[DFT-r2SCAN] ZrReSi (zirconium rhenium silicide) in P-62m: magnetization M = 0.00 μB/atom
[r²SCAN+rVV10] Ti13W2O32 (titanium tungsten oxide) in C2: volume per atom = 11.6 Å^3/atom
[DFT-r2SCAN] SRO214 in Pbam: density = 5.75 g/cm³, decomposition energy (negative if stable) = 83 meV/atom, cohesive energy per atom = 5.31 eV atom⁻¹ [lab value: Sr2RuO4 (K2NiF4 type, I4/mmm): density = 5.911 g/cm³]
[DFT-HSE06] Al2Cr4O9 (aluminum chromium oxide) in P321: maximum on-site magnetic moment = 2.44 Bohr magnetons, spontaneous magnetization = 0.00 T, energetic preference for ferromagnetism over the lowest-lying alternative ordering = -71 meV per magnetic atom